Simulation summary

4H-silicon carbide (P6$_{3}$mc, #186), Zn$_{C}$ defect, 4H polytype, carbon h site, -1 charge state with 1 unpaired spin, defect density 1e20 cm⁻³, without electron-phonon scattering | HSE06 (partly with r2SCAN force constants) + T-matrix and Boltzmann transport (remark: the same calculation in r2SCAN missed its lab check on dopants that give free carriers; leaves out scattering by the defect's spin or reorientation; rough, as its electronic state depends on the k-points) | mean phonon-defect scattering rate from the mass change alone (2 THz): 0.29 ns⁻¹ | mean phonon-defect scattering rate from the mass change alone (3 THz): 1.8 ns⁻¹ | mean phonon-defect scattering rate from the mass change alone (4 THz): 7.8 ns⁻¹ | mean phonon-defect scattering rate from the mass change alone (6 THz): 120 ns⁻¹ | mean phonon-defect scattering rate from the mass change alone (8 THz): 120 ns⁻¹ | mean phonon-defect scattering rate from the mass change alone (12 THz): 56 ns⁻¹